Calculated properties

Compound & Space group & Case & Theory & Result & lab value \\
\hline
Li3Nb2VO6 & Cmcm, #63 & - & r2SCAN & density ρ 5.40 g cm⁻³; E_compound − E_competing phases 3 meV per atom; cohesive energy per atom 5.85 eV/atom & - \\
Ti4NbN5 & I4/m, #87 & - & r2SCAN & density ρ 6.04 g cm⁻³; E_compound − E_competing phases 39 meV per atom; cohesive energy per atom 6.69 eV/atom; electronic density of states at the Fermi level N(E_F) 0.35 per eV per atom & - \\
(SF6)(F2) & P-1, #2 & - & r2SCAN+rVV10 & density ρ 2.62 g cm⁻³; E_compound − E_competing phases 9 meV per atom; cohesive energy per atom 2.67 eV/atom & - \\
Co2RuO6 & R-3, #148 & - & r2SCAN+rVV10 & density ρ 5.68 g cm⁻³; E_compound − E_competing phases 153 meV per atom; cohesive energy per atom 4.81 eV/atom & - \\
CrVO2F6 & Cm, #8 & - & r2SCAN+rVV10 & density ρ 3.08 g cm⁻³; E_compound − E_competing phases 73 meV per atom; cohesive energy per atom 4.57 eV/atom & - \\
Pb15RhS32 & C2, #5 & - & HSE06 & density ρ 6.16 g cm⁻³ & - \\
Mg6VO8 & Fm-3m, #225 & - & r2SCAN+U & density ρ 3.64 g cm⁻³; E_compound − E_competing phases 25 meV per atom & - \\
BaCaZn2Ga2O7 & Pna21, #33 & - & r2SCAN & density ρ 5.23 g cm⁻³; E_compound − E_competing phases -22 meV per atom; cohesive energy per atom 4.82 eV/atom & - \\
ScTe & P63/mmc & - & r2SCAN+rVV10 & density ρ 5.71 g cm⁻³; E_compound − E_competing phases 16 meV per atom; cohesive energy per atom 4.71 eV/atom; electronic density of states at the Fermi level N(E_F) 0.57 per eV per atom & ScTe (hexagonal, P63/mmc): density 5.65 g/cm³ (298 K) \\
TiCuGaGe & Pmmm & - & r2SCAN & density ρ 7.33 g cm⁻³; E_compound − E_competing phases 74 meV per atom; cohesive energy per atom 4.14 eV/atom; electronic density of states at the Fermi level N(E_F) 0.35 per eV per atom & - \\
L12-ordered Fe3Pt & - & - & r2SCAN & density ρ 11.46 g cm⁻³; E_compound − E_competing phases 52 meV per atom; cohesive energy per atom 5.07 eV/atom; electronic density of states at the Fermi level N(E_F) 0.93 per eV per atom & - \\
KRu2Sb2 & I4/mmm & - & r2SCAN+rVV10 & density ρ 6.90 g cm⁻³; E_compound − E_competing phases 132 meV per atom; cohesive energy per atom 4.16 eV/atom; electronic density of states at the Fermi level N(E_F) 0.48 per eV per atom & - \\
TiAl2Ge & Pmma, #51 & - & r2SCAN & density ρ 4.55 g cm⁻³; E_compound − E_competing phases 141 meV per atom; cohesive energy per atom 4.20 eV/atom; electronic density of states at the Fermi level N(E_F) 0.44 per eV per atom & - \\
Sr6Cr2Ge3WO18 & P-3m1, #164 & - & r2SCAN & density ρ 6.37 g cm⁻³; E_compound − E_competing phases 40 meV per atom; cohesive energy per atom 5.61 eV/atom & - \\
BaAu2GeS4 & I222 & - & r2SCAN & density ρ 5.97 g cm⁻³; E_compound − E_competing phases 12 meV per atom; cohesive energy per atom 3.95 eV/atom & - \\
K3CuTe2 & R-3c, #167 & - & r2SCAN+rVV10 & density ρ 3.04 g cm⁻³; E_compound − E_competing phases 58 meV per atom; cohesive energy per atom 2.88 eV/atom & - \\
Th8Co5Si9 & Amm2, #38 & - & r2SCAN & density ρ 8.58 g cm⁻³; cohesive energy per atom 5.77 eV/atom; electronic density of states at the Fermi level N(E_F) 0.658 per eV per atom & - \\
In2WO4 & C2, #5 & - & r2SCAN+rVV10 & density ρ 6.08 g cm⁻³; E_compound − E_competing phases 153 meV per atom; cohesive energy per atom 5.26 eV/atom & - \\
Co8Ni13B6Sb2 & Fm-3m, #225 & - & r2SCAN & density ρ 8.92 g cm⁻³; E_compound − E_competing phases 52 meV per atom; cohesive energy per atom 5.00 eV/atom; electronic density of states at the Fermi level N(E_F) 0.64 per eV per atom & - \\
NaTaW2N4 & R-3m & - & r2SCAN+rVV10 & density ρ 12.40 g cm⁻³; E_compound − E_competing phases 28 meV per atom; cohesive energy per atom 6.50 eV/atom; electronic density of states at the Fermi level N(E_F) 0.17 per eV per atom & - \\
TiPt5Cu4 & Cmmm & - & r2SCAN & density ρ 15.49 g cm⁻³; E_compound − E_competing phases 26 meV per atom; cohesive energy per atom 5.31 eV/atom; electronic density of states at the Fermi level N(E_F) 0.60 per eV per atom & - \\
L12 Ni3Si & - & - & r2SCAN & density ρ 8.17 g cm⁻³; E_compound − E_competing phases -20 meV per atom; cohesive energy per atom 5.08 eV/atom; electronic density of states at the Fermi level N(E_F) 0.51 per eV per atom & density 7.91 g/cm³ (X-ray) \\
LiTa5O13 & Pmc21, #26 & no spin & r2SCAN & density ρ 8.48 g cm⁻³; cohesive energy per atom 7.16 eV/atom & - \\
Ca2RuO4 & Pbca, #61 & - & r2SCAN & density ρ 4.56 g cm⁻³; E_compound − E_competing phases 21 meV per atom; cohesive energy per atom 5.50 eV/atom & - \\
LiTaTeO6 & R3, #146 & - & r2SCAN & density ρ 6.71 g cm⁻³; E_compound − E_competing phases -15 meV per atom; cohesive energy per atom 5.29 eV/atom & - \\
Lu2SnS4 & Pnma, #62 & - & r2SCAN+rVV10 & density ρ 5.84 g cm⁻³; E_compound − E_competing phases 67 meV per atom; cohesive energy per atom 5.29 eV/atom & - \\
Ga2Al2Ge4TeSe3 & R3m, #160 & - & r2SCAN & density ρ 4.54 g cm⁻³; E_compound − E_competing phases 26 meV per atom; cohesive energy per atom 3.66 eV/atom & - \\
YCCl & C2/m, #12 & - & rev-vdW-DF2 & density ρ 3.83 g cm⁻³; E_compound − E_competing phases 17 meV per atom; electronic density of states at the Fermi level N(E_F) 0.27 per eV per atom & - \\
Zr3TaMo4C8 & P63/mmc & - & r2SCAN & density ρ 8.64 g cm⁻³; E_compound − E_competing phases 40 meV per atom; cohesive energy per atom 7.30 eV/atom; electronic density of states at the Fermi level N(E_F) 0.18 per eV per atom & - \\
Pr5Pt2Bi & I4/mcm & - & PBEsol & density ρ 9.59 g cm⁻³; electronic density of states at the Fermi level N(E_F) 0.96 per eV per atom & - \\
Y3ScO6 & Ia-3, #206 & - & r2SCAN & density ρ 4.78 g cm⁻³; E_compound − E_competing phases 29 meV per atom; cohesive energy per atom 7.18 eV/atom & - \\
Ta6V13WS38 & P-3, #147 & - & r2SCAN & density ρ 4.68 g cm⁻³; E_compound − E_competing phases 34 meV per atom; cohesive energy per atom 5.05 eV/atom; electronic density of states at the Fermi level N(E_F) 0.22 per eV per atom & - \\